Simulation summary

Formula & Space group & Functional & Result \\
\hline
Zr$_3$Mn$_4$Si$_4$ & Immm, orthorhombic & r2SCAN meta-GGA & C11 240 GPa; C12 78.3 GPa; C13 65.1 GPa; C22 210 GPa; C23 51.1 GPa; C33 286 GPa \\
NH$_4$Ni(HCO$_2$)Cl$_2$ & C2/c, monoclinic & r2SCAN+U+rVV10 & C44 10.1 GPa; C55 12.7 GPa; C66 12.7 GPa; C15 -6.0 GPa; C25 -5.0 GPa; C35 -17.8 GPa \\
Ag2ZnGeTe4 & I-4 & r2SCAN+rVV10 & C11 64.3 GPa; C12 41.5 GPa; C13 42.4 GPa; C33 58.9 GPa; C44 22.7 GPa; C66 23.5 GPa \\
MgMn$_6$P$_4$ & P$\bar{6}$m2, hexagonal & r2SCAN meta-GGA & C11 253 GPa; C12 55.4 GPa; C13 63.4 GPa; C33 190 GPa; C44 85.0 GPa \\
DySnGe & Cmcm, orthorhombic & r2SCAN meta-GGA & C44 43.4 GPa; C55 76.4 GPa; C66 51.0 GPa \\
Cu(SeO2)2(AsF6)2 & C2 & r2SCAN meta-GGA & C44 9.1 GPa; C55 13.6 GPa; C66 9.3 GPa; C15 -1.8 GPa; C25 1.7 GPa; C35 0.4 GPa \\
YIn3Te4 & R-3m & r2SCAN+rVV10 & C11 61.2 GPa; C12 23.5 GPa; C13 28.3 GPa; C33 52.7 GPa; C44 20.3 GPa; C14 -8.0 GPa \\
Ba$_3$CaPt$_2$ & C2/m, monoclinic & r2SCAN+rVV10 & C11 20.8 GPa; C12 15.0 GPa; C13 13.4 GPa; C22 38.5 GPa; C23 12.0 GPa; C33 24.0 GPa \\
BiGaO3 & P21/c & r2SCAN meta-GGA & C46 -7.5 GPa \\
Pt$_4$AlSi & P4/mmm, tetragonal & r2SCAN meta-GGA & C11 312 GPa; C12 193 GPa; C13 135 GPa; C33 356 GPa; C44 57.2 GPa; C66 117 GPa \\
LaSb$_3$Te$_6$ & P2$_1$/m, monoclinic & r2SCAN+rVV10 & C46 4.3 GPa \\
ZrCo$_5$B$_2$ & Immm, orthorhombic & r2SCAN meta-GGA & C44 103 GPa; C55 175 GPa; C66 153 GPa \\
LaRhSiN & P4/nmm, tetragonal & r2SCAN meta-GGA & C11 228 GPa; C12 114 GPa; C13 113 GPa; C33 315 GPa; C44 78.7 GPa; C66 101 GPa \\
BaAu$_2$GaSi & P4/nmm, tetragonal & r2SCAN meta-GGA & C11 125 GPa; C12 44.6 GPa; C13 65.9 GPa; C33 110 GPa; C44 45.0 GPa; C66 25.1 GPa \\
NiPd$_3$Cu$_4$ & P4/mmm, tetragonal & r2SCAN meta-GGA & C11 198 GPa; C12 162 GPa; C13 165 GPa; C33 202 GPa; C44 108 GPa; C66 113 GPa \\
Y$_4$CoNi$_3$ & Pmm2, orthorhombic & r2SCAN meta-GGA & C44 30.8 GPa; C55 31.4 GPa; C66 27.7 GPa \\